Computed values

rhombohedral Li2NbBiO6 in R3, rhombohedral by SevenNet-l3i5 (machine-learned potential) -> cell volume per atom 12.4 Å³/atom
trigonal Lu2InGaSe6 in P-3m1, trigonal by optB88-vdW (remark: doubtful: the cell isn't fully relaxed) -> cell volume per atom 28.8 Å³/atom